[r2SCAN meta-GGA] CuAu2ZnAl (P21/m): magnitude of e²qQ/h at the Zn site = 13.2 MHz, highest ν_NQR(Zn) = 3.89 MHz, electric field gradient Vzz at Al = -1.37 ×10²¹ V/m², (Vxx − Vyy)/Vzz at the Al site = 0.60, magnitude of e²qQ/h at the Al site = 4.84 MHz, highest ν_NQR(Al) = 1.37 MHz
[r2SCAN+rVV10] monoclinic MgGe₂Br₆ (C2/m): magnitude of e²qQ/h at the Ge site = 3.21 MHz, highest ν_NQR(Ge) = 0.529 MHz
[r2SCAN meta-GGA] hexagonal Nb₄ZnGaC₂ (P6̄m2): magnitude of e²qQ/h at the Ga site = 57.9 MHz, highest ν_NQR(Ga) = 28.9 MHz, electric field gradient Vzz at C = 0.11 ×10²¹ V/m², (Vxx − Vyy)/Vzz at the C site = 0.00
[r2SCAN meta-GGA] monoclinic Sc₆GaTe₃S₂ (C2/m): magnitude of e²qQ/h at the S site = 0.951 MHz, highest ν_NQR(S) = 0.478 MHz
[r2SCAN meta-GGA] KSc(CO3)2 (R-3): magnitude of e²qQ/h at the O site = 7.67 MHz, highest ν_NQR(O) = 2.04 MHz
[r2SCAN meta-GGA] cubic Ti₄Sb₃ (I4̄3d): magnitude of e²qQ/h at the Sb site = 25.6 MHz, highest ν_NQR(Sb) = 7.68 MHz
[r2SCAN meta-GGA] monoclinic Na₄MgGe₂S₆ (C2): magnitude of e²qQ/h at the Ge site = 28.8 MHz, highest ν_NQR(Ge) = 4.79 MHz
[r2SCAN meta-GGA] ZrCu2Al2 (I4/mmm): magnitude of e²qQ/h at the Cu site = 2.33 MHz, highest ν_NQR(Cu) = 1.16 MHz, electric field gradient Vzz at Al = -0.81 ×10²¹ V/m², (Vxx − Vyy)/Vzz at the Al site = 0.00, magnitude of e²qQ/h at the Al site = 2.86 MHz, highest ν_NQR(Al) = 0.858 MHz
[r2SCAN meta-GGA] RbSr2SbO5 (Immm): magnitude of e²qQ/h at the Sr site = 37.5 MHz, highest ν_NQR(Sr) = 6.17 MHz, electric field gradient Vzz at Sb = 16.5 ×10²¹ V/m², (Vxx − Vyy)/Vzz at the Sb site = 0.36, magnitude of e²qQ/h at the Sb site = 217 MHz, highest ν_NQR(Sb) = 63.5 MHz
[r2SCAN meta-GGA] tetragonal BaPtZnSn₂ (P4/nmm): magnitude of e²qQ/h at the Zn site = 9.60 MHz, highest ν_NQR(Zn) = 2.88 MHz
[r2SCAN+U] RbCoCr2O8 (P-1): magnitude of e²qQ/h at the Co site = 18.8 MHz, highest ν_NQR(Co) = 3.85 MHz, electric field gradient Vzz at Cr = 1.55 ×10²¹ V/m², (Vxx − Vyy)/Vzz at the Cr site = 0.97, magnitude of e²qQ/h at the Cr site = 5.62 MHz, highest ν_NQR(Cr) = 3.22 MHz
[r2SCAN meta-GGA] monoclinic LiGeTaO₅ (P2₁/c): magnitude of e²qQ/h at the Ge site = 15.1 MHz, highest ν_NQR(Ge) = 2.50 MHz, electric field gradient Vzz at Ta = -10.6 ×10²¹ V/m², (Vxx − Vyy)/Vzz at the Ta site = 0.50, magnitude of e²qQ/h at the Ta site = 809 MHz, highest ν_NQR(Ta) = 169 MHz
[r2SCAN+rVV10] trigonal CsRbTl₂Te₂ (P3̄m1): magnitude of e²qQ/h at the Rb site = 14.6 MHz, highest ν_NQR(Rb) = 7.30 MHz, electric field gradient Vzz at Tl = 2.47 ×10²¹ V/m², (Vxx − Vyy)/Vzz at the Tl site = 0.00, electric field gradient Vzz at Te = -1.81 ×10²¹ V/m², (Vxx − Vyy)/Vzz at the Te site = 0.00
[r2SCAN+rVV10] monoclinic C₁₃H₉Cu₂IN₄ (P2₁/m): magnitude of e²qQ/h at the I site = 274 MHz, highest ν_NQR(I) = 74.0 MHz
[r2SCAN meta-GGA] Hf2TaInC2 (P63/mmc): magnitude of e²qQ/h at the Ta site = 488 MHz, highest ν_NQR(Ta) = 105 MHz, electric field gradient Vzz at In = -23.3 ×10²¹ V/m², (Vxx − Vyy)/Vzz at the In site = 0.00, magnitude of e²qQ/h at the In site = 435 MHz, highest ν_NQR(In) = 72.6 MHz
[r2SCAN meta-GGA] tetragonal AcZnAsO (P4/nmm): magnitude of e²qQ/h at the O site = 0.429 MHz, highest ν_NQR(O) = 0.129 MHz
[r2SCAN+U] orthorhombic Al₂CrO₅ (Cmcm): magnitude of e²qQ/h at the Cr site = 31.0 MHz, highest ν_NQR(Cr) = 17.8 MHz
[r2SCAN meta-GGA] orthorhombic ScMgZn₃ (Cmcm): magnitude of e²qQ/h at the Mg site = 2.27 MHz, highest ν_NQR(Mg) = 0.678 MHz
[r2SCAN meta-GGA] hexagonal Ca₂PtIn₃ (P6₃/mmc): magnitude of e²qQ/h at the In site = 185 MHz, highest ν_NQR(In) = 30.6 MHz
[r2SCAN+U] monoclinic NaVF₄ (P2₁/c): magnitude of e²qQ/h at the V site = 11.4 MHz, highest ν_NQR(V) = 2.44 MHz
[r2SCAN meta-GGA] orthorhombic ordered Mg₀.₅Zn₀.₅Ga (Cmcm): magnitude of e²qQ/h at the Zn site = 1.56 MHz, highest ν_NQR(Zn) = 0.457 MHz, electric field gradient Vzz at Ga = -2.64 ×10²¹ V/m², (Vxx − Vyy)/Vzz at the Ga site = 0.88, magnitude of e²qQ/h at the Ga site = 10.9 MHz, highest ν_NQR(Ga) = 6.13 MHz
[r2SCAN+rVV10] orthorhombic Ba₂AlSb₂ (Ibam): magnitude of e²qQ/h at the Al site = 0.258 MHz, highest ν_NQR(Al) = 0.068 MHz, electric field gradient Vzz at Sb = -15.5 ×10²¹ V/m², (Vxx − Vyy)/Vzz at the Sb site = 0.29, magnitude of e²qQ/h at the Sb site = 203 MHz, highest ν_NQR(Sb) = 60.0 MHz
[r2SCAN meta-GGA] ScZn2Al (Cmcm): magnitude of e²qQ/h at the Zn site = 9.92 MHz, highest ν_NQR(Zn) = 2.78 MHz, electric field gradient Vzz at Al = 2.20 ×10²¹ V/m², (Vxx − Vyy)/Vzz at the Al site = 0.05, magnitude of e²qQ/h at the Al site = 7.79 MHz, highest ν_NQR(Al) = 2.34 MHz
[r2SCAN meta-GGA] hexagonal LuPdZn (P6̄2m): magnitude of e²qQ/h at the Zn site = 2.78 MHz, highest ν_NQR(Zn) = 0.749 MHz